Calculated properties

Compound	Case	Method	Remark	Phonon frequency at 50% cumulative lattice thermal conductivity [THz]	Phonon MFP at 50% thermal conductivity accumulation [nm]
4H-carborundum	platinum-for-carbon substitution, 4H structure, k site of the C sublattice, defect charge +2, 1e20 defects per cm³, BTE-RTA at 300 K, phonon-carrier scattering excluded	HSE06 (partly with r2SCAN force constants) + T-matrix and Boltzmann transport	the same calculation in r2SCAN missed its lab check on dopants that give free carriers; the defect's scattering is probably a little low; from a small supercell, whose images affect the defect strongly	5.4	120